Calculated properties

We ran rev-vdW-DF2 on the reaction Zr(Cp)* → Zr* + (Cp)* on Si-terminated ZrSi2(021) (axes c < a < b) (remark: this method missed its lab check; the saddle has no imaginary mode on a rigid slab; the surface itself rearranges; DFT didn't follow the whole path) and found that its activation barrier from the adsorbed reactant is 2.99 eV. When the aqueous reaction of water with the SiGe model cluster Ge(OH)3-SiH3 that breaks the Ge–Si bond (neat H₂O, associative path, 3 added explicit H₂O) is calculated with r²SCAN-D4/SMD//B3LYP-D4 (remark: this method missed its lab check; ωB97M-V's barriers for Ge and SiGe are far above those from measured etch rates), the Gibbs energy barrier at 25 °C (largest rise from the reactants or any minimum reached first) is 159.8 kJ/mol and the log10 of the Eyring rate per bond in s⁻¹ (25 °C, in pure water) is -15.2. When S substituting for Mo at the coincidence interface of tetragonal MoSi2(110) with bcc Ta(110) (1.06 nm² of interface per solute atom, supercell with 3:7 surface cells, rotation angle 24.7°, in-plane strains in Ta of 1.4% and -3.1%) is calculated with r2SCAN (remark: not checked against measurements; an idealized interface, with no sites tried inside the Ta; the conductor would break within itself first), the free-surface segregation energy from a substitutional site in bulk MoSi2 (negative if bound) (solute on the MoSi2 fracture surface) is -6.57 eV. When gaseous MoCp2H2 (name: bis(cyclopentadienyl)dihydridomolybdenum) is calculated with ωB97M-V//ωB97X-D3(BJ) (remark: the ion is at best metastable), the Mo 4d share of the extra electron's orbital in the relaxed anion is 61 %, the C 2p share of the extra electron's orbital in the relaxed anion is 32 % and the root-mean-square radius of the extra electron's orbital in the relaxed anion is 1.9 Å.